First-principles data

Cr3BeSiB4 (Imm2); PBEsol; magnetization M: 0.00 μB per atom
tetragonal TaW3Cu intermetallic (P4/nmm); revTPSS; magnetization M: 0.00 μB per atom
ZnV2O6 (Pbcn); r2SCAN; magnetization M: 0.00 μB per atom
rhombohedral manganese iron telluride Mn4FeTe5 (R-3m); r2SCAN; magnetization M: 0.40 μB per atom
tetragonal lithium beryllium phosphide LiBeP (P4/nmm); r2SCAN+rVV10; magnetization M: 0.00 μB per atom
K2ZnSnSe4 (I-42m); r2SCAN; magnetization M: 0.00 μB per atom
cubic ruthenium gallium germanide Ru4GaGe3 (Im-3m); r2SCAN+rVV10; magnetization M: 0.00 μB per atom
Zr2RhIrGeTe (Pmm2); r2SCAN; magnetization M: 0.00 μB per atom
orthorhombic manganese iron nickel boride MnFeNi2B3 (Pnma); r2SCAN; magnetization M: 0.00 μB per atom
tetragonal bismuth thorium telluride BiTh2Te3 (P-4m2); r2SCAN+rVV10; magnetization M: 0.00 μB per atom
Sc9Re12Ir8N6 (P312); r2SCAN; magnetization M: 0.00 μB per atom
tetragonal GaGeNbO6 (I-4); r2SCAN; magnetization M: 0.00 μB per atom
rhombohedral Ti2ScGe2N6 (R-3m); PBEsol; magnetization M: 0.00 μB per atom
orthorhombic BiSbO2S (Cmc21); r2SCAN; magnetization M: 0.00 μB per atom
cubic LiCu12Al16 intermetallic (I-43m); r2SCAN; magnetization M: 0.00 μB per atom
monoclinic platinum silicide Pt6Si5 (P21/m); r2SCAN; magnetization M: 0.00 μB per atom
tetragonal Ni2Y3B2N3 (I4/mmm); r2SCAN; magnetization M: 0.00 μB per atom
Tl2NiMnO6 (P21/c); r2SCAN+U; magnetization M: 0.50 μB per atom
orthorhombic SbBrF2 (Pca21); r2SCAN+D4; magnetization M: 0.00 μB per atom
monoclinic AuGeSiP3 (Cc); r2SCAN+rVV10; magnetization M: 0.00 μB per atom
LiZr4N5 (I4/m); r2SCAN; magnetization M: 0.00 μB per atom
cubic lutetium palladium selenide LuPd3Se4 (Pm-3n); r2SCAN; magnetization M: 0.00 μB per atom
Sc3ZrNb2N6 (Cmcm); PBEsol; magnetization M: 0.00 μB per atom
cubic tantalum zinc nitride Ta3Zn3N (Fd-3m); r2SCAN; magnetization M: 0.00 μB per atom
LiGaGeSi4As2 (R3m); r2SCAN+rVV10; magnetization M: 0.00 μB per atom
rhombohedral zinc tin telluride Zn2Sn3Te5 (R3m); r2SCAN+rVV10; magnetization M: 0.00 μB per atom
NaSrI2Br (Pnma); r2SCAN; magnetization M: 0.00 μB per atom
monoclinic NbTlO2F2 (Pc); r2SCAN+rVV10; magnetization M: 0.00 μB per atom
hexagonal sodium germanide Na5Ge3 (P63/mcm); r2SCAN; magnetization M: 0.00 μB per atom
orthorhombic aluminum iridium oxide AlIr2O6 (Pbcn); r2SCAN; magnetization M: 0.09 μB per atom
monoclinic Y3CaO2N2 (C2/m); r2SCAN; magnetization M: 0.00 μB per atom
tetragonal Zn5SeS4 (I-4m2); HSE06; magnetization M: 0.00 μB per atom